First-principles data

Q: What does LAK on r2SCAN geometries give for an In atom (neighbours O at 2.02, 2.06, 2.15, 2.15 and 2.34 Å; nearest metal Ga at 3.11 Å; 4.47 Å from the defect) at an O vacancy (charge +1; the missing O was bonded to 1 Ga and 3 Zn; nearest metals Ga at 1.8 Å, Zn at 2.5 Å, Zn at 2.5 Å, Zn at 2.7 Å and Zn at 3.7 Å) in low-density a-InGaZnO$_{4}$ model with ρ = 5.24 g·cm⁻³ (remark: a learned potential made the glass; this form is never the stable one in HSE06)?
A: The s-orbital spin population in the atom's PAW sphere is 0.002 electrons, the p contribution to the atom's net spin in its projector augmented-wave (PAW) sphere is 0.002 electrons and the l = 2 spin population in the atom's PAW augmentation sphere is 0.001 electrons.